DFT results

* PtCaSiN in #129: r2SCAN meta-GGA ρ_ab (phonon-limited, 300 K) 29.12 μΩ-cm, 300 K lattice-scattering resistivity along c 53.97 μΩ-cm, electron-phonon coupling strength λ 0.395, electron MFP at room temperature 8.592 nm
* Rh3Pd in #187: GGA-PBEsol ρ_ab (phonon-limited, 300 K) 14.19 μΩ-cm, 300 K lattice-scattering resistivity along c 12.46 μΩ-cm, electron-phonon coupling strength λ 0.495, electron MFP at room temperature 3.821 nm
* AlInAg2Cu2Zr2 in #115, on the lattice of Zr2Pd2Ag2InAl: r2SCAN meta-GGA ρ_ab (phonon-limited, 300 K) 27.02 μΩ-cm, 300 K lattice-scattering resistivity along c 26.45 μΩ-cm, electron-phonon coupling strength λ 0.460, electron MFP at room temperature 5.574 nm
* InZn3O4 in #121: r2SCAN meta-GGA ρ_ab (phonon-limited, 300 K) 38.81 μΩ-cm, 300 K lattice-scattering resistivity along c 46.21 μΩ-cm, electron-phonon coupling strength λ 0.430, electron MFP at room temperature 7.278 nm
* MoHfC in #157: r2SCAN meta-GGA (remark: doubtful) ρ_ab (phonon-limited, 300 K) 100.0 μΩ-cm, 300 K lattice-scattering resistivity along c 111.2 μΩ-cm, electron-phonon coupling strength λ 0.447, electron MFP at room temperature 2.896 nm
* titanium monoarsenide in #194: GGA-PBEsol ρ_ab (phonon-limited, 300 K) 30.37 μΩ-cm, 300 K lattice-scattering resistivity along c 36.30 μΩ-cm, electron-phonon coupling strength λ 0.166, electron MFP at room temperature 8.127 nm
* YPd5Ge in P4/mmm: r2SCAN meta-GGA ρ_ab (phonon-limited, 300 K) 5.966 μΩ-cm, 300 K lattice-scattering resistivity along c 6.851 μΩ-cm, electron-phonon coupling strength λ 0.079, electron MFP at room temperature 46.02 nm
* SnCu2Ag in #119: r2SCAN meta-GGA ρ_ab (phonon-limited, 300 K) 7.720 μΩ-cm, 300 K lattice-scattering resistivity along c 8.379 μΩ-cm, electron-phonon coupling strength λ 0.344, electron MFP at room temperature 14.04 nm
* D019 lanthanum trialuminide: r2SCAN meta-GGA ρ_ab (phonon-limited, 300 K) 42.97 μΩ-cm, 300 K lattice-scattering resistivity along c 13.19 μΩ-cm, electron-phonon coupling strength λ 0.287, electron MFP at room temperature 10.17 nm
* HfZrGe2Sb2 in #99, on the lattice of ZrNbGe2Sb2: GGA-PBEsol ρ_ab (phonon-limited, 300 K) 12.47 μΩ-cm, 300 K lattice-scattering resistivity along c 50.48 μΩ-cm, electron-phonon coupling strength λ 0.282, electron MFP at room temperature 11.63 nm
* W2V in #164: r2SCAN meta-GGA ρ_ab (phonon-limited, 300 K) 4.994 μΩ-cm, 300 K lattice-scattering resistivity along c 4.366 μΩ-cm, electron-phonon coupling strength λ 0.189, electron MFP at room temperature 19.77 nm
* In2Mg2NaBa in #164, on the lattice of BaCaMg2In2: GGA-PBEsol ρ_ab (phonon-limited, 300 K) 42.02 μΩ-cm, 300 K lattice-scattering resistivity along c 98.53 μΩ-cm, electron-phonon coupling strength λ 0.624, electron MFP at room temperature 3.955 nm
* CaCu2Ge2 in I4/mmm: GGA-PBEsol ρ_ab (phonon-limited, 300 K) 12.38 μΩ-cm, 300 K lattice-scattering resistivity along c 7.000 μΩ-cm, electron-phonon coupling strength λ 0.311, electron MFP at room temperature 12.53 nm
* ZnPtSr in #129: r2SCAN meta-GGA ρ_ab (phonon-limited, 300 K) 9.925 μΩ-cm, 300 K lattice-scattering resistivity along c 45.74 μΩ-cm, electron-phonon coupling strength λ 0.131, electron MFP at room temperature 23.14 nm
* V4GaGeC2 in P-6m2: r2SCAN meta-GGA ρ_ab (phonon-limited, 300 K) 15.85 μΩ-cm, 300 K lattice-scattering resistivity along c 55.28 μΩ-cm, electron-phonon coupling strength λ 0.242, electron MFP at room temperature 7.371 nm
* NbHfN2 in #164, 2 + 2 superlattice: GGA-PBEsol ρ_ab (phonon-limited, 300 K) 61.48 μΩ-cm, 300 K lattice-scattering resistivity along c 39.30 μΩ-cm, electron-phonon coupling strength λ 0.524, electron MFP at room temperature 4.463 nm
* Ti3In2Al in P4/mmm, on the lattice of Sc3In2Al: r2SCAN meta-GGA ρ_ab (phonon-limited, 300 K) 37.54 μΩ-cm, 300 K lattice-scattering resistivity along c 149.4 μΩ-cm, electron-phonon coupling strength λ 0.417, electron MFP at room temperature 3.231 nm
* TaNi2Si2 in I4/mmm, on the lattice of HfNi2Si2: GGA-PBEsol ρ_ab (phonon-limited, 300 K) 30.79 μΩ-cm, 300 K lattice-scattering resistivity along c 22.76 μΩ-cm, electron-phonon coupling strength λ 0.307, electron MFP at room temperature 5.845 nm
* TiZrGe2Sb2 in #99: r2SCAN meta-GGA ρ_ab (phonon-limited, 300 K) 19.66 μΩ-cm, 300 K lattice-scattering resistivity along c 77.98 μΩ-cm, electron-phonon coupling strength λ 0.362, electron MFP at room temperature 7.797 nm
* Ru6Ge2Si in P-6: r2SCAN meta-GGA ρ_ab (phonon-limited, 300 K) 222.0 μΩ-cm, 300 K lattice-scattering resistivity along c 87.13 μΩ-cm, electron-phonon coupling strength λ 0.717, electron MFP at room temperature 1.791 nm
* RuCu7 in P4/mmm: r2SCAN meta-GGA ρ_ab (phonon-limited, 300 K) 20.37 μΩ-cm, 300 K lattice-scattering resistivity along c 23.40 μΩ-cm, electron-phonon coupling strength λ 0.284, electron MFP at room temperature 6.425 nm
* CuAgPtHf in #119, on the lattice of HfPtPdCu: r2SCAN meta-GGA ρ_ab (phonon-limited, 300 K) 21.55 μΩ-cm, 300 K lattice-scattering resistivity along c 51.07 μΩ-cm, electron-phonon coupling strength λ 0.253, electron MFP at room temperature 9.355 nm
* Al3PdIr2 in #123, on the lattice of Ir2PdGa3: GGA-PBEsol ρ_ab (phonon-limited, 300 K) 7.157 μΩ-cm, 300 K lattice-scattering resistivity along c 5.933 μΩ-cm, electron-phonon coupling strength λ 0.264, electron MFP at room temperature 33.14 nm
* NbTaSi3C5 in #156, at 1.5 GPa: GGA-PBEsol ρ_ab (phonon-limited, 300 K) 106.5 μΩ-cm, 300 K lattice-scattering resistivity along c 414.7 μΩ-cm, electron-phonon coupling strength λ 0.949, electron MFP at room temperature 1.942 nm
* Pd5Ge2Si3 in P4/mmm, on the lattice of Ru5Ge2Si3: r2SCAN meta-GGA ρ_ab (phonon-limited, 300 K) 11.38 μΩ-cm, 300 K lattice-scattering resistivity along c 17.76 μΩ-cm, electron-phonon coupling strength λ 0.481, electron MFP at room temperature 8.181 nm
* Al2ZnCuY in #107: r2SCAN meta-GGA ρ_ab (phonon-limited, 300 K) 8.901 μΩ-cm, 300 K lattice-scattering resistivity along c 11.04 μΩ-cm, electron-phonon coupling strength λ 0.278, electron MFP at room temperature 13.34 nm
* PdSrAs in #194: r2SCAN meta-GGA ρ_ab (phonon-limited, 300 K) 23.59 μΩ-cm, electron MFP at room temperature 5.040 nm
* TiHfCAs in P-6m2: r2SCAN meta-GGA ρ_ab (phonon-limited, 300 K) 38.35 μΩ-cm, 300 K lattice-scattering resistivity along c 86.96 μΩ-cm, electron-phonon coupling strength λ 0.713, electron MFP at room temperature 2.829 nm
* Al3AuNi4 in #123: r2SCAN meta-GGA ρ_ab (phonon-limited, 300 K) 7.228 μΩ-cm, 300 K lattice-scattering resistivity along c 9.794 μΩ-cm, electron-phonon coupling strength λ 0.252, electron MFP at room temperature 13.30 nm
* Ag2PdY3 in #164: r2SCAN meta-GGA ρ_ab (phonon-limited, 300 K) 20.28 μΩ-cm, 300 K lattice-scattering resistivity along c 22.93 μΩ-cm, electron-phonon coupling strength λ 0.377, electron MFP at room temperature 6.588 nm
* CuNiSr2Sb2 in #187: r2SCAN meta-GGA ρ_ab (phonon-limited, 300 K) 17.25 μΩ-cm, electron-phonon coupling strength λ 0.204, electron MFP at room temperature 10.26 nm
* VB3 in #166: r2SCAN meta-GGA ρ_ab (phonon-limited, 300 K) 35.95 μΩ-cm, 300 K lattice-scattering resistivity along c 36.40 μΩ-cm, electron-phonon coupling strength λ 0.570, electron MFP at room temperature 4.736 nm